Calculated properties

With r²SCAN, we obtain for In in Cmcm a shortest In–In bond length of 3.17 Å.